DFT results

Formula  Symmetry  Method  Bulk modulus B0 [GPa]
ScPd2Ga  P4/mmm, No. 123  PET-OMAD-S (machine-learned potential)  125
GdSc5TeO12  P1, No. 1  MACE-MPA-0 (machine-learned potential)  151
TaPt8  I4/mmm, No. 139  SevenNet-0 (machine-learned potential)  235
WRh5Al4  P4/mmm, No. 123  SevenNet-l3i5 (machine-learned potential)  208
NaGeAs  P6_3mc, No. 186  PET-OMAD-S (machine-learned potential)  35
ScZrPd6  P4/mmm  PET-OMat-S (machine-learned potential)  155
K2InGaH4  Amm2, No. 38  SG4  18
BaRhGeSi2  I4mm, No. 107  PET-OMat-S (machine-learned potential)  79